According to r²SCAN+rVV10, P4/mmm TiAl(110) on F-43m CuI(110) (remark: this method failed a lab check: work of separation) has an ideal work of separation (W_sep) of 1.36 J m-2. According to DFT (r2SCAN), La8Ge5I in I-4, no. 82 has a total magnetic moment per atom of 0.00 Bohr magnetons per atom. According to r²SCAN+rVV10, Mo3Te4(01-12) [R-3] covered by LaCu2(0001) [P6/mmm], fit 3 has an ideal work of separation (W_sep) of 1.66 J m-2, a shortest nearest-neighbour distance across the interface of 2.54 angstrom and a CPD of -0.968 eV. According to r²SCAN+rVV10 with HSE06 band edges, SrSb2O6(10-12) [P-31m] on a BiVO4(010) [C2/c] substrate has an E_v(SrSb2O6) - E_v(BiVO4) of -0.832 eV and an E_c(SrSb2O6) - E_c(BiVO4) of 0.884 eV. According to r²SCAN+rVV10 with HSE06 band edges, GaAs(100) [F-43m] on a SrBi2Ta2O9(100) [Cmc21] substrate has an E_v(GaAs) - E_v(SrBi2Ta2O9) of 2.93 eV and an E_c(GaAs) - E_c(SrBi2Ta2O9) of 0.503 eV. According to DFT (r2SCAN), the interface between Lu3Al and Al2O3 (remark: a learned potential made the glass; this method failed a lab check: effective work function on HfO₂) has an EWF of 3.46 eV. At the r²SCAN+rVV10 level, BaSnO3(110) [Pm-3m] covered by Sm2O2Te(103) [I4/mmm] shows an ideal work of separation (W_sep) of 1.64 J m-2, a shortest nearest-neighbour distance across the interface of 2.16 angstrom and an interface dipole Δ of -0.648 eV. At the r²SCAN+rVV10 with HSE06 band edges level, an AuSn(0001) [P63/mmc]/C(111) [Fd-3m] Schottky contact (remark: this method failed a lab check: a barrier's change between two metals on one substrate) shows an n-type Schottky barrier of 4.08 eV and a p-type Schottky barrier of 1.22 eV. According to r²SCAN+rVV10, ZnSe(110) [F-43m] covered by CuTe(001) [Pmmn] has a shortest nearest-neighbour distance across the interface of 3.63 angstrom and an interface dipole Δ of -0.265 eV. At the HSE06 with spin–orbit coupling level, the Si0.21875Ge0.78125–Si0.34375Ge0.65625 heterointerface, coherently strained to (001)-oriented Si0.34375Ge0.65625 shows an E_c(Si0.34375Ge0.65625) - E_c(Si0.21875Ge0.78125) of -0.0943 eV, an E_v(Si0.21875Ge0.78125) - E_v(Si0.34375Ge0.65625) of 0.126 eV, a calculated energy gap of Si0.21875Ge0.78125 of 0.905 eV and a calculated energy gap of Si0.34375Ge0.65625 of 0.937 eV. At the DFT (r2SCAN) level, ScTaN2 in P63/mmc shows an elastic shear modulus of 211 GPa and a Young's modulus E of 511 GPa. According to r²SCAN+rVV10, R-3 ZnPdF6(0001) on R-3m Ba3As2O8(0001) has an ideal work of separation (W_sep) of 1.25 J m-2, a shortest nearest-neighbour distance across the interface of 1.90 angstrom and an interface dipole Δ of 4.29 eV. At the r²SCAN+rVV10 with HSE06 band edges level, AlGa3N4(010) [Cm] [wurtzite (11-20)] on a MnTiO3(01-12) [R-3] substrate shows an E_v(AlGa3N4) - E_v(MnTiO3) of -0.311 eV and an E_c(AlGa3N4) - E_c(MnTiO3) of 0.0660 eV. According to r²SCAN+rVV10, P63/mmc Na3Sb(10-10) on P3221 SiO2(10-10) has a shortest nearest-neighbour distance across the interface of 2.15 angstrom. At the r²SCAN+rVV10 level, Si(111) [Fd-3m] covered by Ba2NF(01-12) [R-3m], fit 4 shows a shortest nearest-neighbour distance across the interface of 3.49 angstrom. At the a dielectric-dependent hybrid with spin–orbit coupling level, the Sr0.5Ca0.5SnO3–YGa0.25In0.75O3 heterointerface, coherently strained to (001)-oriented PbSnO3 shows an E_v(Sr0.5Ca0.5SnO3) - E_v(YGa0.25In0.75O3) of -0.849 eV, a calculated energy gap of Sr0.5Ca0.5SnO3 of 4.33 eV and a calculated energy gap of YGa0.25In0.75O3 of 4.80 eV. At the r²SCAN+rVV10 level, ThNiSn(110) [F-43m] covered by YNiSb(110) [F-43m] shows an ideal work of separation (W_sep) of 3.21 J m-2, a shortest nearest-neighbour distance across the interface of 2.74 angstrom and an interface dipole Δ of 0.160 eV. At the r²SCAN+rVV10 level, CaGeN2(100) [I-42d] covered by GeTe(11-20) [R3m] shows an ideal work of separation (W_sep) of 1.30 J m-2, a shortest nearest-neighbour distance across the interface of 1.85 angstrom and an interface dipole Δ of -0.0258 eV. According to r²SCAN+rVV10, BaSnO3(100) [Pm-3m] covered by MgBe2N2(10-11) [P-3m1] has an ideal work of separation (W_sep) of 2.03 J m-2, a shortest nearest-neighbour distance across the interface of 1.64 angstrom and an interface dipole Δ of 0.0699 eV. At the r²SCAN+rVV10 level, I4/mcm BaTe2(101) on I-42m Cu2HgGeS4(001) shows an ideal work of separation (W_sep) of 0.640 J m-2, a shortest nearest-neighbour distance across the interface of 2.51 angstrom and an interface dipole Δ of -0.575 eV. According to DFT (r2SCAN), the interface between OsZr and HfO2 (remark: a learned potential made the glass; this method failed a lab check: effective work function on HfO₂) has an EWF of 3.63 eV. According to r²SCAN+rVV10, MgF2(100) [P42/mnm] covered by XeF2(110) [I4/mmm] has an ideal work of separation (W_sep) of 0.297 J m-2, a shortest nearest-neighbour distance across the interface of 2.09 angstrom and an interface dipole Δ of -1.38 eV. At the r²SCAN+rVV10 level, Si(100) [Fd-3m] covered by CsCl(110) [Pm-3m], fit 4 shows an ideal work of separation (W_sep) of 0.400 J m-2, a shortest nearest-neighbour distance across the interface of 2.23 angstrom and an interface dipole Δ of -2.48 eV. At the r²SCAN+rVV10 with HSE06 band edges level, ZrO2(111) [Fm-3m] on an Y2Si2O7(010) [C2/m] substrate shows an E_v(ZrO2) - E_v(Y2Si2O7) of -0.724 eV and an E_c(ZrO2) - E_c(Y2Si2O7) of -2.35 eV. According to r²SCAN+rVV10 with HSE06 band edges, a TmIn3(100) [Pm-3m]/GeTe(100) [Fm-3m] Schottky contact (remark: this method failed a lab check: a barrier's change between two metals on one substrate; 4f levels left out) has an n-type Schottky barrier of 0.178 eV and a p-type Schottky barrier of 0.104 eV. At the r²SCAN with HSE06 band edges level, the interface between Y3Ti and ZrO2 (remark: a learned potential made the glass; doubtful) shows a p-type Schottky barrier of 4.36 eV. At the r²SCAN+rVV10 level, BiVO4(010) [C2/c] covered by Y2MoO6(010) [C2/c] shows an ideal work of separation (W_sep) of 1.90 J m-2, a shortest nearest-neighbour distance across the interface of 2.14 angstrom and an interface dipole Δ of -0.382 eV. At the r²SCAN+rVV10 level, Sb2Se3(100) [Pnma] covered by AlGaAs2(100) [P-4m2] [zincblende (110)] shows an ideal work of separation (W_sep) of 0.809 J m-2, a shortest nearest-neighbour distance across the interface of 2.44 angstrom and an interface dipole Δ of 0.149 eV. At the r²SCAN+rVV10 level, R-3m Bi2Te3(0001) on R-3m NaScO2(10-14) shows an ideal work of separation (W_sep) of 0.297 J m-2, a shortest nearest-neighbour distance across the interface of 3.28 angstrom and an interface dipole Δ of 0.235 eV. According to r²SCAN+rVV10, C(100) [Fd-3m] covered by Th(100) [Fm-3m] (remark: this method failed a lab check: work of separation) has an ideal work of separation (W_sep) of 4.66 J m-2. At the r²SCAN+rVV10 level, CaF2(111) [Fm-3m] covered by Hf5Ge3(0001) [P63/mcm] shows a shortest nearest-neighbour distance across the interface of 2.15 angstrom and an interface dipole Δ of 1.23 eV. According to HSE06 with spin–orbit coupling, In0.125Al0.875As0.6875P0.3125/Al0.5625Ga0.4375As on GaP0.875Sb0.125(001) has an E_c(Al0.5625Ga0.4375As) - E_c(In0.125Al0.875As0.6875P0.3125) of 0.256 eV, an E_v(In0.125Al0.875As0.6875P0.3125) - E_v(Al0.5625Ga0.4375As) of -0.313 eV, a calculated energy gap of In0.125Al0.875As0.6875P0.3125 of 1.79 eV and a calculated energy gap of Al0.5625Ga0.4375As of 1.74 eV.